DFT results

compound	symmetry	case	theory	result
Sr$_{2}$ZrHfO$_{6}$	P4/mcc, no. 124	-	PBE0@PBE	calculated band gap 6.45 eV
ZrNiH$_{2}$	Cmmm, no. 65	-	PET-OMat-S (machine-learned potential)	enthalpy of formation -0.34 eV atom⁻¹
HfTiSi$_{4}$	F222, no. 22	-	PBEsol	unit-cell parameter a 4.902 angstrom; b lattice parameter 8.393 angstrom; unit-cell edge length c 8.703 angstrom; ρ$_{calc}$ 6.284 g/cm³; mean nearest-neighbour (NN) spacing 2.579 angstrom
Al2SbAs	P-4m2	-	PBE	electron band mass 0.11 m₀
Sc$_{2}$AsPO$_{8}$	I-4m2, no. 119	+1.5% (001) biaxial strain	r2SCAN	strain perpendicular to the (001) plane -0.853 %
Na3ClI2	P-3m1	+3% biaxial strain in the (0001) plane, other dimensions held	SevenNet-0 (machine-learned potential)	elastic strain energy 6.438 meV atom⁻¹; average in-plane stress (tensile positive) 1.013 GPa
Hf$_{2}$ZrTiO$_{8}$	Pm, no. 6	-	PBEsol	minimum distance from O to its nearest neighbors 1.944 angstrom; maximum first-shell bond length around oxygen 2.438 angstrom
Sr$_{2}$FeI$_{6}$	Fm-3m, no. 225	-	r2SCAN	calculated band gap 1.30 eV